First-principles data

When a Ga_Al center (next to 5 Al, 4 Ni, 4 Ru and 1 Ti) in tetragonal TiRu2NiAl2 (P4mm, #99) (1 out of 8) is calculated with HSE06, the near-Fermi-level density of states (DOS, window half-width ≈ 0.4 eV) is 0.257 states/eV per atom.

We ran HSE06 on a v_Ba[0] center in trigonal BaCuO2 (barium cuprate) (P3_121, #152) (cell size N_atoms = 36) and found that its near-Fermi-level density of states (DOS, window half-width ≈ 0.4 eV) is 0.254 states/eV per atom.

We ran PBEsol on monoclinic BaHfAs2 (C2/m, #12) and found that its near-Fermi-level density of states (DOS, window half-width ≈ 0.4 eV) is 0.215 states/eV per atom, its shear modulus (VRH average) is 40.12 GPa, its E_Hill is 101.1 GPa, its Voigt-Reuss-Hill Poisson ratio ν_VRH is 0.260, its polycrystalline longitudinal sound velocity is 4.043 km s⁻¹ and its transverse acoustic velocity vT in polycrystalline form is 2.303 km s⁻¹.

We ran r2SCAN+D3(BJ) on tetragonal Sc2VInN (P4/mmm, #123) and found that its near-Fermi-level density of states (DOS, window half-width ≈ 0.4 eV) is 0.538 states/eV per atom, its spin polarization near the Fermi level is 16.11 % and its largest on-site spin moment is 1.660 μB.

We ran PBEsol on hexagonal Mg14CuAl (P-6m2, #187) and found that its near-Fermi-level density of states (DOS, window half-width ≈ 0.4 eV) is 0.353 states/eV per atom.

We ran vdW-DF2 on a v_Ba[0] center (next to 5 Ag and 2 Cu) in orthorhombic Ba4Ag3Cu (Pmm2, #25) (cell size N_atoms = 32) and found that its near-Fermi-level density of states (DOS, window half-width ≈ 0.4 eV) is 0.754 states/eV per atom.

When a Si_C center in hexagonal Ta3CN2 (P-6m2, #187) (doped with 12.5% silicon) is calculated with r2SCAN+SOC, the near-Fermi-level density of states (DOS, window half-width ≈ 0.4 eV) is 0.406 states/eV per atom.

When tetragonal Hf2ZrInC (P4/mmm, #123) is calculated with r2SCAN, the near-Fermi-level density of states (DOS, window half-width ≈ 0.4 eV) is 0.506 states/eV per atom.